DFT results

We ran LAK on r2SCAN geometries on an In atom (bonded to 6 O; 3.91 Å from the defect) at an O vacancy with one H 3.3 Å away (charge -1; as H on metal; the missing O was bonded to 3 In and 1 Zn; the metals nearest to the vacant site are In at 1.8 Å, In at 1.9 Å, In at 2.0 Å, In at 3.4 Å and In at 3.5 Å) in In-Zn-O in the amorphous phase (In:Zn at. ratio 2:1) (remark: such values missed their lab check, which had only other elements; a learned potential made the glass; metals trap two of the electrons, and in HSE06 such forms are almost never as stable as charge +1) and found that its quadrupole coupling C_Q of ¹¹⁵In is -162 MHz.